Relaxed structures from a DFT study of interstitial N at the Si core of the Lomer edge dislocation in SiC (F-43m)

They can include metastable forms and reference structures, such as a clean host or a free molecule. Learned potentials proposed many of the starting structures, and made any amorphous part.

The defect in the dipole's cell (C280NSi280, charge +3), relaxed in r2SCAN:
561
Lattice="15.3561 -15.482 -1.5404 15.3562 15.482 1.5401 0 0 12.3218" pbc="T T T"
Si 15.287 -13.826 0
C 13.903 -12.651 0.001
C 16.948 -12.725 0.001
Si 15.736 -9.395 -0.001
Si 18.81 -9.436 -0.004
Si 12.73 -9.317 0
Si 9.725 -9.205 0.001
C 14.272 -8.262 0
C 17.309 -8.304 0
C 20.419 -8.341 -0.002
C 8.185 -8.19 0.001
C 11.266 -8.203 0
Si 6.648 -5.161 0
Si 9.724 -5.162 0
Si 12.737 -5.077 0
Si 15.741 -4.998 -0.002
Si 18.826 -4.946 0
Si 21.967 -4.867 -0.001
Si 25.118 -4.868 -0.001
C 8.186 -4.168 0
C 5.177 -4.054 0
C 11.197 -4.059 -0.001
C 14.175 -3.919 -0.004
C 17.223 -3.867 0
C 20.344 -3.791 0
C 26.742 -3.791 0
C 23.543 -3.69 0
Si 7.037 -1.035 0
Si 9.34 -1.04 -0.001
Si 4.152 -0.69 -0.002
Si 12.227 -0.698 -0.003
Si 1.101 -0.593 0
Si 15.275 -0.597 0
Si 18.37 -0.52 0.001
Si 28.717 -0.519 0
Si 21.557 -0.362 0.001
Si 25.53 -0.362 0.001
C 15.039 -14.912 1.54
Si 14.056 -11.564 1.541
Si 17.091 -11.633 1.539
C 18.744 -10.553 1.54
C 15.651 -10.485 1.54
C 12.669 -10.369 1.541
Si 8.186 -7.182 1.541
Si 11.269 -7.186 1.54
Si 14.285 -7.197 1.54
Si 17.323 -7.192 1.54
Si 20.431 -7.187 1.54
Si 23.541 -7.179 1.536
C 6.64 -6.17 1.541
C 9.732 -6.171 1.541
C 12.777 -6.117 1.54
C 15.791 -6.087 1.54
C 18.869 -6.076 1.541
C 21.987 -6.031 1.54
Si 8.187 -3.175 1.54
Si 5.245 -3.02 1.541
Si 11.132 -3.027 1.539
Si 14.069 -2.847 1.533
Si 17.115 -2.768 1.539
Si 20.266 -2.665 1.54
Si 26.821 -2.664 1.54
Si 23.543 -2.53 1.54
C 6.771 -2.038 1.544
C 9.607 -2.046 1.54
C 3.906 -1.778 1.53
C 12.476 -1.789 1.525
C 15.485 -1.684 1.538
C 18.573 -1.617 1.54
C 28.515 -1.616 1.54
C 21.778 -1.48 1.541
C 25.308 -1.48 1.541
Si 6.154 1.427 1.539
Si 10.241 1.409 1.54
Si 3 1.584 1.538
Si 13.377 1.579 1.539
Si 16.443 1.654 1.541
Si 19.45 1.757 1.541
Si 27.635 1.758 1.541
Si 22.256 2.088 1.541
Si 24.829 2.088 1.541
C 4.746 2.659 1.539
C 11.628 2.655 1.539
C 14.782 2.755 1.541
C 17.825 2.83 1.541
C 20.703 3.052 1.541
C 26.381 3.052 1.541
C 23.542 3.326 1.541
Si 6.598 6.004 1.5
Si 9.767 6 1.501
Si 12.914 6.043 1.537
Si 15.991 6.087 1.54
Si 18.997 6.165 1.54
Si 22.002 6.277 1.541
C 8.185 7.125 1.535
C 11.305 7.137 1.539
C 14.417 7.176 1.541
C 17.456 7.22 1.54
C 20.461 7.279 1.541
Si 18.993 10.409 1.54
Si 12.904 10.536 1.541
Si 15.99 10.487 1.539
C 14.507 11.617 1.54
C 17.557 11.568 1.538
C 8.174 2.431 1.57
Si 8.171 3.876 2.74
C 10.611 0.296 3.042
Si 15.267 -13.828 3.081
C 13.891 -12.65 3.081
C 16.911 -12.722 3.081
Si 15.736 -9.394 3.081
Si 18.813 -9.435 3.081
Si 12.73 -9.317 3.081
Si 9.725 -9.205 3.081
C 14.272 -8.262 3.081
C 17.31 -8.304 3.081
C 20.429 -8.35 3.081
C 8.186 -8.189 3.081
C 11.267 -8.202 3.081
Si 6.648 -5.162 3.081
Si 9.726 -5.163 3.081
Si 12.74 -5.077 3.08
Si 15.743 -4.998 3.08
Si 18.827 -4.947 3.081
Si 21.968 -4.868 3.081
Si 25.117 -4.868 3.081
C 8.187 -4.17 3.081
C 5.176 -4.054 3.081
C 11.2 -4.059 3.08
C 14.178 -3.919 3.078
C 17.226 -3.868 3.08
C 20.345 -3.792 3.081
C 26.741 -3.792 3.081
C 23.543 -3.691 3.081
Si 9.367 -1.051 3.082
Si 7.019 -1.04 3.084
Si 4.099 -0.727 3.065
Si 12.29 -0.742 3.058
Si 1.081 -0.601 3.079
Si 15.299 -0.606 3.079
Si 18.38 -0.522 3.081
Si 28.709 -0.52 3.081
Si 21.559 -0.362 3.081
Si 25.528 -0.362 3.081
C 5.805 0.331 3.059
C 2.753 0.499 3.078
C 13.629 0.49 3.077
C 16.693 0.568 3.08
C 19.775 0.671 3.081
C 27.311 0.672 3.081
C 22.727 1.071 3.081
C 24.358 1.071 3.081
Si 11.508 3.749 3.067
Si 4.847 3.755 3.067
Si 14.632 3.847 3.079
Si 17.67 3.918 3.081
Si 20.613 4.103 3.081
Si 26.47 4.103 3.081
Si 23.542 4.29 3.081
C 6.575 4.81 3.079
C 9.779 4.8 3.081
C 12.974 4.922 3.082
C 16.073 4.996 3.081
C 19.057 5.112 3.081
C 22.013 5.274 3.081
C 25.07 5.274 3.081
Si 11.296 8.293 3.081
Si 14.405 8.289 3.081
Si 17.444 8.287 3.081
Si 20.459 8.297 3.081
C 12.859 9.405 3.082
C 15.938 9.396 3.08
C 18.952 9.367 3.081
C 9.741 9.45 3.08
Si 17.666 12.642 3.075
Si 14.617 12.716 3.08
C 16.248 13.801 3.079
C 15.039 -14.912 4.622
Si 14.056 -11.563 4.622
Si 17.091 -11.633 4.624
C 18.744 -10.553 4.622
C 15.651 -10.484 4.622
C 12.669 -10.369 4.622
Si 8.186 -7.182 4.622
Si 11.27 -7.186 4.622
Si 14.285 -7.196 4.622
Si 17.323 -7.192 4.622
Si 20.431 -7.187 4.622
Si 23.541 -7.179 4.626
C 6.639 -6.17 4.622
C 9.733 -6.171 4.622
C 12.778 -6.117 4.622
C 15.792 -6.086 4.621
C 18.869 -6.076 4.621
C 21.987 -6.031 4.622
Si 8.189 -3.178 4.621
Si 5.242 -3.023 4.622
Si 11.139 -3.028 4.621
Si 14.073 -2.848 4.621
Si 17.119 -2.77 4.621
Si 20.268 -2.665 4.621
Si 26.82 -2.665 4.621
Si 23.543 -2.53 4.622
C 6.771 -2.039 4.621
C 9.611 -2.048 4.621
C 3.904 -1.778 4.622
C 12.48 -1.786 4.621
C 15.491 -1.687 4.621
C 18.576 -1.618 4.621
C 28.512 -1.616 4.621
C 21.78 -1.481 4.621
C 25.307 -1.48 4.621
Si 10.547 1.228 4.622
Si 5.823 1.288 4.621
Si 2.932 1.576 4.622
C 8.676 1.622 4.622
Si 13.44 1.559 4.622
Si 16.46 1.65 4.621
Si 19.456 1.756 4.621
Si 27.628 1.758 4.621
N 7.562 1.988 4.621
Si 22.256 2.088 4.621
Si 24.827 2.089 4.621
C 4.657 2.664 4.622
C 11.675 2.657 4.622
C 14.805 2.758 4.621
C 17.833 2.832 4.622
C 20.705 3.053 4.621
C 26.377 3.053 4.621
C 23.541 3.326 4.621
Si 6.619 5.998 4.621
Si 9.743 5.993 4.621
Si 12.909 6.043 4.621
Si 15.989 6.087 4.621
Si 18.997 6.165 4.621
Si 22.002 6.277 4.621
C 8.184 7.127 4.621
C 11.294 7.128 4.621
C 14.415 7.176 4.621
C 17.455 7.22 4.621
C 20.461 7.28 4.621
Si 18.991 10.408 4.621
Si 12.903 10.535 4.621
Si 15.988 10.486 4.62
C 14.505 11.616 4.621
C 17.555 11.568 4.619
Si 15.287 -13.826 6.162
C 13.903 -12.651 6.162
C 16.948 -12.725 6.162
Si 15.736 -9.394 6.163
Si 18.81 -9.435 6.167
Si 12.731 -9.317 6.162
Si 9.726 -9.205 6.162
C 14.272 -8.262 6.162
C 17.309 -8.303 6.163
C 20.419 -8.341 6.165
C 8.186 -8.189 6.162
C 11.267 -8.202 6.162
Si 6.648 -5.162 6.162
Si 9.726 -5.163 6.162
Si 12.74 -5.077 6.163
Si 15.743 -4.998 6.163
Si 18.827 -4.947 6.162
Si 21.968 -4.867 6.163
Si 25.118 -4.868 6.163
C 8.187 -4.169 6.162
C 5.176 -4.054 6.162
C 11.2 -4.059 6.163
C 14.178 -3.919 6.164
C 17.226 -3.868 6.162
C 20.345 -3.791 6.162
C 26.741 -3.791 6.162
C 23.543 -3.691 6.162
Si 9.367 -1.051 6.161
Si 7.019 -1.04 6.158
Si 4.099 -0.727 6.178
Si 12.29 -0.742 6.185
Si 1.081 -0.601 6.164
Si 15.299 -0.606 6.164
Si 18.379 -0.522 6.162
Si 28.709 -0.52 6.162
Si 21.559 -0.362 6.162
Si 25.528 -0.362 6.162
C 5.805 0.331 6.184
C 10.611 0.296 6.201
C 2.754 0.499 6.165
C 13.629 0.491 6.166
C 16.693 0.568 6.162
C 19.775 0.671 6.162
C 27.311 0.672 6.162
C 22.727 1.071 6.162
C 24.359 1.071 6.162
Si 11.508 3.75 6.176
Si 4.847 3.755 6.176
Si 14.632 3.847 6.164
Si 17.67 3.918 6.162
Si 20.613 4.103 6.162
Si 26.47 4.103 6.162
Si 23.542 4.29 6.162
C 6.575 4.81 6.164
C 9.779 4.8 6.162
C 12.974 4.922 6.161
C 16.073 4.996 6.162
C 19.057 5.112 6.162
C 22.013 5.275 6.162
C 25.07 5.275 6.162
Si 11.295 8.293 6.162
Si 14.404 8.289 6.162
Si 17.443 8.286 6.162
Si 20.458 8.297 6.162
C 12.859 9.405 6.161
C 15.938 9.396 6.162
C 18.952 9.367 6.162
C 9.741 9.45 6.162
Si 17.662 12.64 6.162
Si 14.614 12.715 6.162
C 16.245 13.8 6.162
Si 8.171 3.876 6.503
C 15.054 -14.91 7.702
Si 14.062 -11.564 7.702
Si 17.105 -11.632 7.703
C 18.751 -10.557 7.702
C 15.657 -10.488 7.702
C 12.672 -10.371 7.702
Si 8.186 -7.182 7.702
Si 11.27 -7.186 7.702
Si 14.285 -7.196 7.703
Si 17.323 -7.192 7.704
Si 20.429 -7.185 7.709
Si 23.542 -7.181 7.711
C 6.64 -6.17 7.702
C 9.732 -6.171 7.702
C 12.777 -6.117 7.703
C 15.791 -6.086 7.703
C 18.867 -6.074 7.703
C 21.987 -6.029 7.704
Si 8.187 -3.175 7.703
Si 5.245 -3.02 7.702
Si 11.132 -3.027 7.704
Si 14.069 -2.847 7.71
Si 17.115 -2.767 7.703
Si 20.266 -2.664 7.702
Si 26.822 -2.664 7.702
Si 23.543 -2.529 7.702
C 6.771 -2.038 7.699
C 9.607 -2.046 7.703
C 3.906 -1.777 7.713
C 12.476 -1.789 7.718
C 15.484 -1.684 7.705
C 18.572 -1.617 7.703
C 28.515 -1.615 7.702
C 21.778 -1.48 7.702
C 25.309 -1.48 7.702
Si 6.154 1.428 7.704
Si 10.242 1.409 7.703
Si 3 1.584 7.705
Si 13.377 1.579 7.704
Si 16.443 1.654 7.702
Si 19.45 1.757 7.702
Si 27.635 1.758 7.702
Si 22.256 2.088 7.702
Si 24.829 2.088 7.702
C 8.174 2.431 7.673
C 4.746 2.659 7.704
C 11.629 2.655 7.704
C 14.782 2.755 7.702
C 17.825 2.83 7.702
C 20.703 3.052 7.702
C 26.381 3.052 7.702
C 23.542 3.326 7.702
Si 6.598 6.004 7.743
Si 9.767 6 7.742
Si 12.914 6.043 7.706
Si 15.991 6.087 7.703
Si 18.997 6.165 7.702
Si 22.002 6.277 7.702
C 8.184 7.125 7.708
C 11.305 7.137 7.704
C 14.417 7.177 7.702
C 17.456 7.22 7.702
C 20.461 7.28 7.702
Si 18.991 10.408 7.702
Si 12.903 10.535 7.702
Si 15.988 10.486 7.703
C 14.505 11.616 7.702
C 17.555 11.568 7.704
Si 15.296 -13.824 9.242
C 13.908 -12.652 9.242
C 16.958 -12.725 9.242
Si 15.739 -9.396 9.242
Si 18.817 -9.436 9.242
Si 12.731 -9.318 9.242
Si 9.726 -9.205 9.242
C 14.273 -8.263 9.242
C 17.311 -8.304 9.242
C 20.427 -8.347 9.242
C 8.186 -8.19 9.242
C 11.267 -8.203 9.242
Si 6.648 -5.161 9.243
Si 9.724 -5.162 9.243
Si 12.737 -5.076 9.243
Si 15.74 -4.997 9.244
Si 18.825 -4.945 9.243
Si 21.967 -4.866 9.242
Si 25.119 -4.866 9.242
C 8.186 -4.168 9.243
C 5.178 -4.054 9.242
C 11.197 -4.058 9.244
C 14.175 -3.919 9.247
C 17.222 -3.866 9.243
C 20.343 -3.79 9.242
C 26.743 -3.79 9.242
C 23.543 -3.689 9.242
Si 7.037 -1.035 9.243
Si 9.34 -1.04 9.244
Si 4.152 -0.69 9.245
Si 12.227 -0.698 9.246
Si 1.101 -0.593 9.243
Si 15.275 -0.597 9.243
Si 18.37 -0.52 9.242
Si 28.717 -0.518 9.242
Si 21.556 -0.362 9.242
Si 25.53 -0.362 9.242
C 5.888 0.38 9.242
C 10.491 0.372 9.245
C 2.783 0.509 9.243
C 13.592 0.505 9.243
C 16.677 0.571 9.242
C 19.769 0.672 9.242
C 27.317 0.672 9.242
C 22.726 1.071 9.242
C 24.359 1.071 9.242
Si 4.884 3.768 9.248
Si 11.488 3.765 9.249
Si 14.624 3.849 9.244
Si 17.667 3.918 9.243
Si 20.612 4.102 9.242
Si 26.473 4.102 9.242
Si 23.542 4.29 9.242
C 6.589 4.795 9.246
C 9.783 4.793 9.245
C 12.976 4.922 9.243
C 16.072 4.994 9.242
C 19.056 5.111 9.242
C 22.013 5.274 9.242
C 25.071 5.274 9.242
Si 11.299 8.295 9.248
Si 14.406 8.29 9.243
Si 17.444 8.287 9.243
Si 20.459 8.297 9.242
C 12.862 9.407 9.243
C 15.939 9.397 9.243
C 18.953 9.367 9.242
C 9.742 9.452 9.244
Si 17.666 12.642 9.248
Si 14.617 12.717 9.243
C 16.248 13.802 9.244
Si 8.186 3.609 9.279
C 15.053 -14.91 10.782
Si 14.062 -11.564 10.782
Si 17.105 -11.632 10.781
C 18.751 -10.557 10.782
C 15.657 -10.488 10.782
C 12.672 -10.371 10.782
Si 8.185 -7.182 10.782
Si 11.269 -7.186 10.782
Si 14.284 -7.197 10.782
Si 17.323 -7.193 10.781
Si 20.429 -7.185 10.776
Si 23.542 -7.181 10.774
C 6.64 -6.171 10.782
C 9.731 -6.171 10.782
C 12.776 -6.118 10.782
C 15.791 -6.088 10.782
C 18.867 -6.074 10.782
C 21.987 -6.03 10.781
Si 8.186 -3.17 10.782
Si 5.248 -3.017 10.782
Si 11.127 -3.022 10.782
Si 14.057 -2.836 10.782
Si 17.11 -2.765 10.783
Si 20.263 -2.663 10.782
Si 26.823 -2.663 10.782
Si 23.543 -2.529 10.782
C 6.768 -2.039 10.782
C 9.607 -2.043 10.782
C 3.921 -1.763 10.782
C 12.456 -1.769 10.782
C 15.476 -1.679 10.782
C 18.568 -1.615 10.782
C 28.519 -1.614 10.782
C 21.776 -1.48 10.782
C 25.31 -1.48 10.782
Si 6.208 1.435 10.782
Si 10.167 1.431 10.782
Si 3.023 1.592 10.782
Si 13.351 1.589 10.782
Si 16.434 1.657 10.782
Si 19.447 1.758 10.782
Si 27.639 1.758 10.782
Si 22.255 2.088 10.782
Si 24.83 2.088 10.782
C 8.186 2.405 10.782
C 4.769 2.659 10.782
C 11.604 2.656 10.782
C 14.771 2.755 10.782
C 17.821 2.83 10.782
C 20.702 3.051 10.782
C 26.383 3.051 10.782
C 23.542 3.325 10.782
Si 6.613 5.971 10.782
Si 9.759 5.97 10.782
Si 12.912 6.045 10.782
Si 15.99 6.086 10.782
Si 18.997 6.165 10.782
Si 22.002 6.277 10.782
C 8.187 7.119 10.782
C 11.301 7.134 10.783
C 14.418 7.177 10.783
C 17.456 7.22 10.782
C 20.461 7.279 10.782
Si 18.993 10.409 10.783
Si 12.905 10.537 10.783
Si 15.991 10.487 10.784
C 14.508 11.617 10.783
C 17.557 11.568 10.786
C 5.888 0.38 12.323
C 10.491 0.372 12.32
C 2.783 0.509 12.322
C 13.592 0.505 12.321
C 16.677 0.571 12.322
C 19.769 0.672 12.322
C 27.317 0.672 12.322
C 22.726 1.071 12.322
C 24.359 1.071 12.322
Si 8.186 3.609 12.286
Si 4.884 3.768 12.316
Si 11.488 3.765 12.316
Si 14.624 3.849 12.321
Si 17.667 3.918 12.322
Si 20.612 4.102 12.322
Si 26.473 4.102 12.322
Si 23.542 4.29 12.322
C 6.589 4.795 12.319
C 9.783 4.792 12.319
C 12.976 4.922 12.322
C 16.072 4.994 12.322
C 19.056 5.111 12.322
C 22.013 5.274 12.322
C 25.071 5.274 12.322
Si 11.299 8.295 12.317
Si 14.406 8.289 12.322
Si 17.445 8.287 12.322
Si 20.459 8.297 12.322
C 12.862 9.407 12.323
C 15.939 9.396 12.323
C 18.953 9.367 12.322
C 9.742 9.452 12.321
Si 14.621 12.719 12.323
Si 17.676 12.651 12.323
C 16.255 13.805 12.323
